First-principles data

Pb3ZnV2O9 (P-3m1) was studied in PBE+U, where its maximum site-projected spin moment equals 0.000 Bohr magnetons.

Measurements on BaFeO3 (perovskite type) find a density of 6.303 g/cm³ (X-ray cell volume). BaFeO3 (Pm-3m) (spins alternating (111) planes) was studied in DFT (PBEsol), where its calculated density equals 6.787 g cm⁻³ and its mean NN distance equals 2.108 Å.

Ag3Au3Sn2 (Pm) was studied in revPBE (remark: doubtful: it includes the strain energy of another functional's geometry), where its E_f equals 0.01 eV per atom.

ZrGe2O6 (C222) was studied in DFT (PBE) (remark: doubtful), where its effective mass of electrons equals 0.95 m_e.

Mg4MnO5 (R-3m) was studied in rigid-ion Morse (force field), where its stiffness matrix element C44 equals 93.81 GPa.

ordered W0.25Mo0.75O2 (Cmmm) was studied in revPBE, where its V/N equals 11.4 Å^3/atom.

In the lab, unstrained MnCO3 (calcite, R-3c) shows an ordered moment of 5 μB (for Mn). Within DFT (PBE), MnCO3 (R-3c) (in the unit cell of ZnCO3) is found to have a maximum site-projected spin moment of 4.519 Bohr magnetons.

FeO (P42/mmc) was studied in DFT (PBE) (remark: not the ground state; doubtful), where its total magnetic moment per atom equals 1.08 Bohr magnetons per atom.

Within DFT (r2SCAN), Al4GeO8 (C2/m) is found to have an effective mass of electrons of 0.43 m_e.

ordered WS0.5Se1.5 (P3m1) was studied in PBE0@PBE, where its computed lowest direct band-gap energy E_dir equals 2.494 eV.

PbHgTe2 (P3m1) was studied in GW (G₀W₀@PBE), where its computed lowest direct band-gap energy E_dir equals 0.758 eV.

Within DFT (r2SCAN), YbMg2Sb2 (P-3m1) (+1.5% biaxial strain in the (0001) plane) (remark: without LO-TO splitting) is found to have a highest Γ-point phonon frequency of 234 cm⁻¹.

Within SevenNet-l3i5 (machine-learned potential), CsNaSnF6 (P3m1) (remark: without LO-TO splitting) is found to have a highest Γ-point phonon frequency of 529 cm⁻¹.

Experimentally, unstrained SiO2 (quartz, P3121) has a static permittivity of 4.52. Within DFT (PBEsol), quartz (SiO2) (P3221) ([0001] axis strained by +2%, remaining dimensions unchanged) is found to have an εs of 4.6.

A two-dimensional crystal of WSSe was studied in DFT (r2SCAN), where its ionization potential (IP) equals 5.53 eV.

SrAlGeH (P3m1) was studied in hybrid DFT (HSE06), where its computed lowest direct band-gap energy E_dir equals 1.779 eV.